Crystal & Space group & System & Theory & Remark & Result \\
\hline
gaseous ScCl2(OSiMe3) & - & name: dichloro(trimethylsiloxo)scandium & r2SCAN-D4//ωB97X-D3(BJ) & not checked against measurements & IP_vert 9.56 eV; adiabatic ionization energy (AIE) 9.05 eV; vertical electron affinity 1.14 eV; EA (adiabatic) 1.42 eV; negative-ion vertical detachment energy 1.73 eV \\
TeO$_2$ glass & - & reaction Te-O + NH3 → Te-NH2 + H-O of one molecule with one Te-O bond, at one 1.99 Å bond picked as typical, with the attacked Te bonded to 4 O, and the leaving O to 2 Te at an angle of 126° to the bond & PBE0-D3(BJ) on r2SCAN+rVV10 geometries & barely checked against measurements; a learned potential made the glass; probably about 0.2 eV too low, to judge by coupled cluster on molecules; a higher saddle may lie on the way & E(TS) − E(free molecule) − E(empty glass) 1.01 eV; activation energy E$_a$ from the lowest-energy pre-reaction state at the bond 1.36 eV \\
a shorted capacitor of polar (Pca21) Hf0.5Zr0.5O2 (111) between Ru(0001) electrodes & - & 6 cation planes thick, ordered alloy, hcp Ru strained to fit the film, abrupt single-domain model, polarization counted from cubic fluorite, with Zn in place of all the outermost cations and 1 O removed for each outermost cation at its top interface, at the top electrode & r2SCAN+rVV10 & this method missed its lab check; includes any change in the interface's bonding & ferroelectric modulation of the electron barrier height (polarisation away from minus towards the electrode) 0.35 eV; effective screening length of the electrodes 0.050 Å \\
palladium silicide & P$\bar{6}$2m, No. 189 & Ca diffusion via vacancies, on Pd's site, paired with a vacancy of Pd & RPBE on r2SCAN geometries & the same calculation in r2SCAN missed its lab check & activation energy for diffusion with a frozen-in vacancy concentration 0.70 eV \\
β-Si3N4(0001) with 6.0 OH and 6.0 NH per nm² & - & reaction O-H* + ZnEt2 → O-ZnEt* + C2H6 (first ligand exchange), 1.50 nm² cell & ωB97M-V//r2SCAN+rVV10 with a CCSD(T) cluster correction & r2SCAN+rVV10 missed its lab check on barriers & E$_a$ (relative to the adsorbed state) 0.93 eV; ΔE‡ measured from the infinitely separated reactants 0.25 eV; E$_a$,rev (from adsorbed products) 1.91 eV; overall kinetic barrier for reaction and desorption (largest cumulative climb between any state and a later one) 0.93 eV \\
a single C adatom on bare InP(110) & - & - & HSE06//r2SCAN+rVV10 & the same calculation in r2SCAN+rVV10 missed its lab check on barriers; the adatom is metastable, as it's lower once it enters or rearranges the surface; it may sink or react before it hops; the saddle lies beneath the surface & hopping diffusion barrier E$_{hop}$ along the next-easiest direction after the easiest 1.517 eV \\
AlH(CH$_3$)$_2$Cl* on Al/Cu-terminated θ-CuAl$_2$(101) & - & - & rev-vdW-DF2 & a bond is so stretched that an adsorbate may be little more than its pieces & shortest adsorbate-to-substrate Al–Cu bond distance 2.56 Å; shortest Al_ads–Al_surf distance 2.99 Å; shortest adsorbate-to-substrate Cl–Al bond distance 2.29 Å; shortest adsorbate-to-substrate H–Cu bond distance 1.67 Å; shortest adsorbate-to-substrate H–Al bond distance 1.79 Å; adsorbate Al–C bond length 1.96 Å \\
reaction Ni(dmap)2* → Ni(CH3N(CH3)CHCH(CH3)O)(dmap)* + H* on Ni/Si-terminated NiSi(111) precovered with 3.9 I per nm² & - & 1.54 nm² cell, dmap: 1-dimethylamino-2-propoxide & optB88-vdW//rev-vdW-DF2 & the same calculation in rev-vdW-DF2 missed its lab check on clean surfaces' barriers; the barrier may be far too high, as the path may not begin at the reactant's lowest pose; the layer rearranges into a higher form than its reference, and a lower one may exist & E$_{TS}$ − E$_{IS}$, with the adsorbed reactant as initial state 2.33 eV \\
H2 adsorbed on Si-terminated PtSi(011) (axes b < a < c) precovered with 5.1 CH3 per nm² & - & 1.58 nm² cell & optB88-vdW//rev-vdW-DF2 & the same calculation in rev-vdW-DF2 missed its lab check on clean surfaces & adsorption energy E$_{ads}$ (negative = bound) -0.07 eV \\
reaction MoH2Cp2* → MoHCp2* + H* on Mo(321) precovered with 10.8 NH per nm² & - & 1.67 nm² cell & r2SCAN+rVV10//rev-vdW-DF2 & the same calculation in rev-vdW-DF2 missed its lab check on clean surfaces' barriers; no saddle, as the path falls straight to the products; the top lies below the separated reactants or products & E$_{max}$(proposed path) − E(gas-phase reactant) -0.87 eV \\
HZO & Pc, No. 7 & N$_{\mathrm{O}}$, on the O site with 2 Hf + 2 Zr neighbours at a mean 2.19 Å, net spin 0 μB at charge +5 and 1 μB at charge +4, in a metastable form at charge +5 & DD-r2SCAN & it has rearranged away from the named sites; a lower electronic state was found; one charge is never the lowest (negative U); an unsure charge correction; a lower structure may be missing; the host also self-traps holes; such barriers missed their lab check, and real ones can be far lower & height of the crossing point above the initial-state minimum in the configuration coordinate diagram, hole capture at q = +4 0.14 eV; non-radiative hole-capture barrier by Marcus theory, starting from charge state +4 0.14 eV \\
α-quartz SiO$_2$(10$\bar{1}$0) with 7.6 vicinal silanols per nm² & - & etch step (*O)2SiF2 + HF(g) + NH3(g) → (*O)SiF3 + *OH + NH3(g) (HF breaking the Si-O back bond, with NH3 as the proton's relay; once the site has reacted with 1 HF), 1.31 nm² cell & HSE06-D3(BJ)//r2SCAN+rVV10 with a CCSD(T) cluster correction & not checked against measurements; a proton is already shared or passed in the adsorbed state & energy change on co-adsorbing the two unreacted molecules (negative means bound) -1.47 eV \\
silicon carbide & P6$_3$mc, No. 186 & wurtzite structure, in tension along [0001], other stresses relaxed & DFT (r2SCAN) & not checked against measurements & critical engineering strain ε$_c$ at peak tensile stress 15 % \\
zinc-blende GaAs & F-43m & Ga on As's site, net spin 3 μB at charge +1 and 2 μB at charge 0 & hybrid DFT (HSE06) & the spin is unsure; such barriers missed their lab check, and real ones can be far lower & E$_b$ (Marcus), electron capture, q = +1 0.95 eV; height of the crossing point above the initial-state minimum in the configuration coordinate diagram, hole capture at q = 0 0.02 eV; non-radiative hole-capture barrier by Marcus theory, starting from charge state 0 0.02 eV \\
zircon-type ZrSiO$_4$ & - & La$_{\mathrm{Zr}}$–N$_{\mathrm{O}}$ pair, charge +1, spin 1/2, about C1 symmetry, nucleus: Zr with 8 O at 2.08 to 2.33 Å, 4.25 Å from the atom with the most spin & PBEsol on HSE06 geometries & a lower, rearranged state exists; the isotropic part is numerically unsure by about 3 MHz; the isotropic part lacks core polarization & isotropic ⁹¹Zr HFCC -11.3 MHz \\
the gas-phase abstraction Rh(Me-amd)(CO)2 + NH2 → Rh(CH3NC(CH2)NCH3)(CO)2 + NH3 & - & Me-amd: N,N'-dimethylacetamidinate & PBE0-D3(BJ)//ωB97X-D3(BJ) & the same calculation in ωB97M-V missed its lab check on transition metals' reaction enthalpies & heat of reaction ΔH at 298 K -47.2 kJ/mol \\
clean Si(100)-p(2×2) with buckled dimers & - & N atom (bonded to 2 C and Ta) of intact adsorbed Ta(NtBu)(NEt2)3, coverage 0.42 per nm² & PBEsol ΔSCF on r2SCAN+rVV10 geometries & not checked against measurements; at best metastable, as a reacted form is lower & N 1s chemical shift referenced to N bonded to 2 C and Ta in gaseous tert-butylimidotris(diethylamido)tantalum 0.50 eV \\
amorphous In-Zn-O with In:Zn = 1:5 & - & O atom (bonded to 1 In and 3 Zn; 2.96 Å from the defect) at an O vacancy holding one H (charge -1; as H on metal; the missing O was bonded to 1 In and 3 Zn; nearest metals Zn at 1.9 Å, Zn at 2.0 Å, Zn at 2.1 Å, In at 2.6 Å and Zn at 3.1 Å) & DFT (r2SCAN) & not checked against measurements; a learned potential made the glass; metals trap two of the electrons, and in HSE06 such forms are almost never as stable as charge +1; without the cell's charged background, about 0.2 eV higher per unit of positive charge; with the core hole its sign may differ & O 1s binding energy shift in the initial-state approximation, relative to the O mean in the pristine film 0.17 eV; initial-state O 1s core-level binding energy shift relative to the same atom in the defect-free structure 0.08 eV \\
CH$_3$C(C)(O)O(a) → CH$_3$C(O)O(a) + C(a) on the iridium (100) surface & - & - & RPBE//rev-vdW-DF2 & not checked against measurements & reaction energy E$_{rxn}$, non-interacting separate adsorbates -1.64 eV \\
hafnium oxide & Pca2$_1$, No. 29 & C$_{\mathrm{O}}$–Si$_{\mathrm{Hf}}$ pair, charge -1, spin 1/2, on the O site with 4 Hf at a mean 2.18 Å, about C1 symmetry, nucleus: O with 1 Si at 1.69 Å and 2 Hf at 2.07 to 2.24 Å, 2.64 Å from the atom with the most spin & r2SCAN on HSE06 geometries & this charge is never the stable one; the electron may be partly the host's own; in a test radical the isotropic part was over 25% off the all-electron value & ¹⁷O isotropic hyperfine coupling constant -13.8 MHz; anisotropic part b of the ¹⁷O hyperfine interaction (A∥ = a$_{iso}$ + 2b) -5.39 MHz \\
low-density amorphous structure of InGaZnO$_4$ at 4.75 grams per cubic centimetre & - & Ga atom (neighbours O at 1.84, 1.86, 1.91 and 1.94 Å; nearest metal Ga at 2.81 Å; 4.01 Å from the defect) at an O vacancy with two H 3.0 Å away (charge +1; as H2; the missing O was bonded to 1 Ga and 2 Zn; the metals nearest to the vacant site are Ga at 1.8 Å, Zn at 2.6 Å, Zn at 2.8 Å, In at 3.1 Å and Ga at 3.7 Å) & DFT (r2SCAN) & not checked against measurements; a learned potential made the glass; the structure isn't a minimum in HSE06; this method's Ga and In couplings were 30 to 70% too small in two measured radicals; the isotropic part lacks core polarization; this form is never the stable one in HSE06 & isotropic hyperfine coupling a$_{iso}$ of gallium-69 33.1 MHz; ⁶⁹Ga principal HFCC (smallest in magnitude) 31.7 MHz; gallium-69 principal hyperfine parameter A of intermediate magnitude 32.8 MHz; largest-magnitude principal component of the gallium-69 hyperfine interaction 34.6 MHz \\
AlN(10$\bar{1}$0) surface terminated by one NH$_2$ per top-layer Al and one H per top-layer N & - & reaction N-H* + AlCl3 → N-AlCl2* + HCl (first ligand exchange), 0.93 nm² cell & HSE06-D3(BJ)//r2SCAN+rVV10 & r2SCAN+rVV10 missed its lab check on barriers; the path ends above the lowest product, and the step's own rise may be far lower & overall kinetic barrier for reaction and desorption (largest cumulative climb between any state and a later one) 1.49 eV \\
the reactant complex of the gas-phase protolysis YCp3 + N2H4 → Y(NH2NH)Cp2 + CpH & - & singlet & PBE0-D3(BJ)//ωB97X-D3(BJ) & not checked against measurements & enthalpy relative to the separated reactants at 298 K -80.1 kJ/mol \\
gas-phase abstraction Ir(CH3NC(CH3)NCH3)(CO)$_2$ + O → Ir(CH$_3$NC(CH$_3$)NCH$_2$)(CO)$_2$ + OH & - & Me-amd: N,N'-dimethylacetamidinate & PW6B95-D3(BJ)//ωB97X-D3(BJ) & the same calculation in ωB97M-V missed its lab check on activation energies & transition-state enthalpy relative to the separated reactants at 298 K for the triplet pathway -57.9 kJ/mol \\
e⁻ + SbCl$_3$(OC4H8) → [SbCl$_2$(OC4H8)]⁺ + Cl⁻ + e⁻ in the gas phase & - & thf: tetrahydrofuran & PBE0-D3(BJ)//ωB97X-D3(BJ) & not checked against measurements & E$_{th}$ (thermochemical, 0 K) 6.32 eV \\
a single W adatom on Cu(100) under 3% of biaxial compression & - & - & r2SCAN+rVV10 & functionals disagree on its spin & minimum adatom–Cu distance at the TS of the lowest-barrier hop 2.41 Å; vertical distance above the clean surface's outermost atom at the saddle of the minimum-barrier hop 1.93 Å; q$_{Bader}$(TS), lowest-barrier hop 0.24 e; magnitude of the adatom's Hirshfeld magnetic moment (spin only) at the easiest hop's transition state 3.82 μ_B \\
amorphous Ga-Zn-O with Ga:Zn = 2:1 & - & Ga atom (bonded to 4 O at 1.82 to 1.87 Å), defect-free, quenched sample 5 & DFT (r2SCAN) & such values missed their lab check; a learned potential made the glass; the sign means little, as η is near 1 & ⁷¹Ga quadrupolar coupling constant C_Q -10.6 MHz; quadrupole asymmetry parameter η 0.98 \\
H$_3$PO$_4$-mediated Si–O bond scission in the SiO$_2$ model cluster SiF$_3$-OSi(OH)$_3$ in water & - & 6 further explicit waters, etchant at 1 mol/L, associative path & r2SCAN-D4/SMD//B3LYP-D4 & this method missed its lab check; no saddle was found, so a constrained structure stands in for it & Gibbs free energy of the first transition state (Si-O bond formation) relative to the separated reactants at 25 °C 20.5 kJ/mol \\
the reactant complex of the gas-phase oxidative addition Rh(EtCp) + H2O → RhH(EtCp)(OH) & - & triplet & r2SCAN-D4//ωB97X-D3(BJ) & not checked against measurements & enthalpy relative to the separated reactants at 298 K -69.3 kJ/mol \\
zinc blende aluminum arsenide & F$\bar{4}$3m, No. 216 & C$_{\mathrm{As}}$–V$_{\mathrm{As}}$ pair, charge +2, atom: Al with 1 C at 1.95 Å and 2 As at 2.46 Å, 1.9 Å from the defect & HSE06 ΔSCF on r2SCAN geometries & such values missed their lab check, which had only other elements; one k-point can split like atoms by about 0.3 eV & E$_B$(Al 2p) − E$_B$(Al 2p, perfect crystal) 1.12 eV \\
Ru(0001), with a full layer of H in fcc hollows & - & C atom (in C8H22N2Si; bonded to 3 H and C; C-C 1.52 Å; one of 5 alike) of reacted SiH2(NHtBu)2 (turned into C8H23N2Si (with H from the slab, on Ru)), coverage 0.63 per nm² & r2SCAN on r2SCAN+rVV10 geometries & other products may be lower & C Bader charge (ground state) 0.03 e; range (max − min) of C 1s shifts over like atoms in the initial-state approximation 0.54 eV \\
Ta & P42/mnm & interstitial H, most stable site, H next to 4 Ta, H taken from H2 gas & DFT (r2SCAN) & - & solution energy without ZPE correction -0.64 eV; dissolution energy including zero-point vibrational energy -0.55 eV \\